Calculated properties

Q: What does r2SCAN+rVV10 give for BaCaNi3 [P3m1]?
A: The ρλ product along the least favorable axis is 41.6 ×10⁻¹⁶ Ω m² and the current spin polarization is -7 %.

Q: What does DFT (r2SCAN) give for HfTiNi4Al2 [P4/mmm]?
A: The ρλ product along the least favorable axis is 10.4 ×10⁻¹⁶ Ω m².